[r2SCAN meta-GGA] θ-Ni2Si (#194), (11-20) surface, outermost layer Ni2Si, subsurface Ni2Si: perpendicular relaxation of the outermost silicon atoms away from the slab's central plane = 0.07 Å
[r2SCAN+rVV10] GaAgTeS (#9), (010) surface, outermost layer Ag, subsurface Te: perpendicular relaxation of the outermost silver atoms away from the slab's central plane = -0.72 Å
[HSE06 hybrid DFT] BiS2 (C2/m), As on S's site, site 4i at 0.42 0 0.47: (3+/+) CTL above the VBM = 0.52 eV, (3+/+) CTL below the CBM = 1.17 eV, (+/-) CTL above the VBM = 0.57 eV, (+/-) CTL below the CBM = 1.12 eV
[r2SCAN meta-GGA] Al2Pt5Y (#139), paired Al-on-Pt and Pt-on-Al antisites, charge: 0: antisite pair formation energy (nearby sites) = 2.63 eV
[r2SCAN meta-GGA] AuCuCaSi2 (#119), (001) surface, outermost layer a half-occupied layer of Ca, subsurface Si: mean in-plane tensile surface stress = 0.3 N/m
[r2SCAN with HSE06 band edges] K3Ge(OH)S3·H2O (#2), cobalt atom occupying a germanium lattice site, equilibrated with the crystal's decomposition phases: E_form at the VBM (q = +2) = 2.05 eV, E_form at the VBM (q = +1) = 1.29 eV, E_form at the VBM (q = 0) = 1.97 eV, E_form at the VBM (q = -1) = 3.78 eV, E_form at the VBM (q = -2) = 6.91 eV, E_form at the VBM (q = -3) = 11.39 eV
[DD-RSH-CAM] CdMg4S5 (#119), cadmium-on-sulfur antisite, Wyck. 4f, x/a = 0, y/b = 0.5, z/c = 0.05: (+/0) CTL above the VBM = 3.26 eV, (+/0) CTL below the CBM = 1.47 eV, (0/-) CTL above the VBM = 4.31 eV, (0/-) CTL below the CBM = 0.41 eV
[r2SCAN meta-GGA] Hf3O3N2 (#8), (010) surface, outermost layer Hf3O3N2, subsurface Hf3O3N2: occupied surface-state energy referenced to the valence band top = 0.67 eV, mean in-plane tensile surface stress = 1.8 N/m
[r2SCAN meta-GGA] VScP (#129), (100) surface, outermost layer VScP, subsurface VScP: perpendicular relaxation of the outermost scandium atoms away from the slab's central plane = 0.01 Å, perpendicular relaxation of the outermost vanadium atoms away from the slab's central plane = -0.12 Å, perpendicular relaxation of the outermost phosphorus atoms away from the slab's central plane = -0.02 Å
[r2SCAN with HSE06 band edges] PX-phase TiPbO3, lead vacancy (remark: further charges may be stable): N_unpaired (q = +1) = 1, N_unpaired (q = -2) = 0.00
[r2SCAN with HSE06 band edges] gamma-Y2Si2O7, hydrogen at an interstitial site: (+/-) CTL above the VBM = 4.23 eV, (+/-) CTL below the CBM = 2.50 eV
[r2SCAN+rVV10] sulvanite-type VCu3Te4, (111) surface, outermost layer 3 Cu, subsurface 4 Te, from the bulk band edges: electron affinity = 4.8 eV
[RPA+ on HSE06's orbitals] wurtzite GaN, diffusion of nitrogen-site phosphorus via nitrogen vacancies, 1+ charge state (remark: this method missed its lab check): Em (3D) = 4.45 eV
[r2SCAN+rVV10 with HSE06 band edges] B1 PbTe, lead vacancy, at the allowed chemical potentials that minimize its formation energy (remark: further charges may be stable): E_form at the VBM (q = +4) = 1.34 eV, E_form at the VBM (q = +3) = 1.19 eV, E_form at the VBM (q = +2) = 1.03 eV, E_form at the VBM (q = +1) = 1.70 eV, E_form at the VBM (q = -2) = 1.19 eV
[PBE0] corundum (Al2O3), defect pair of a zinc atom occupying an aluminum lattice site and an aluminum vacancy (remark: Zn_Al–v_Al(+2) can rearrange into a lower defect; Zn_Al–v_Al(+1) can rearrange into a lower defect; Zn_Al–v_Al can rearrange into a lower defect): (2+/+) CTL above the VBM = 0.76 eV
[HSE06 hybrid DFT] bixbyite In2O3 (Ia-3), Ti on In's site next to a vacancy of In (remark: the host may rearrange around Ti_In–v_In(+2); v_In(+2) can rearrange into a lower defect; the host may rearrange around v_In(+2)): binding energy Eb for Fermi level at the host's own trapped hole's level (energy released on pairing) = -0.17 eV